Task: estimate the r2SCAN + spin-orbit coupling result for n-type carriers in 6R-CaGe₂ (space group #166) (remark: The undoped crystal's own electrons and holes change the coefficient by 10 μV/K or more up to 10²¹ per cm³ at 300 K, up to 10²¹ at 600 K and up to 10²¹ at 900 K, and the second set's often at heavier doping and lower temperature too. Those values hang on the overlap, and on giving electrons and holes the same relaxation time. r2SCAN can close a real gap. HSE06 gives these bands no gap).
Answer: (S²σ/τ)_max at room temperature 14 ×10¹⁰ W/(m K² s), (S²σ/τ)_max at T = 600 K 52 ×10¹⁰ W/(m K² s) and (S²σ/τ)_max at T = 900 K 93 ×10¹⁰ W/(m K² s)

Q: What does HSE06 + spin-orbit coupling give for hole carriers in monoclinic Bi₂O₂Se (space group #15)?
A: The (S²σ/τ)_max at room temperature is 26 ×10¹⁰ W/(m K² s), the (S²σ/τ)_max at T = 600 K is 50 ×10¹⁰ W/(m K² s) and the (S²σ/τ)_max at T = 900 K is 62 ×10¹⁰ W/(m K² s).